DFT results

α-cristobalite SiO2(101) with 4.9 single silanols per nm², then modified (added HCl: 0.6 per nm²), recoil ejection of Cl from the surface, kick along the outward normal to the Cl atom, which has 1 Cl-Si bond to the surface and lies 1.59 Å below the highest atom, 1.63 nm² cell at 0 K; r2SCAN molecular dynamics (remark: not checked against measurements); estimated outward translational energy of the desorbed Cl atom after a recoil of 6.793 eV: 0.35 eV; estimated outward translational energy of the desorbed Cl atom after a recoil of 6.948 eV: 0.48 eV; estimated outward translational energy of the desorbed Cl atom after a recoil of 7.384 eV: 0.83 eV